compound; system; theory; remark; ⁶⁷Zn quadrupolar coupling constant C_Q [MHz]; quadrupolar asymmetry
InGaZnO₄ in a low-density amorphous state at 5.53 g/cm³; "Zn atom (bonded to 4 O; 2.93 Å from the defect) at an O vacancy holding one H (charge -1; as H on metal; the missing O was bonded to 1 In, 2 Ga and 1 Zn; nearest metals Ga at 1.8 Å, In at 2.5 Å, Ga at 2.5 Å, Zn at 2.7 Å and Zn at 2.9 Å)"; r2SCAN; "such values missed their lab check; a learned potential made the glass; it may ionize in a larger cell; metals trap two of the electrons, and in HSE06 such forms are almost never as stable as charge +1; includes a lasting rearrangement of the glass"; 29.8; 0.67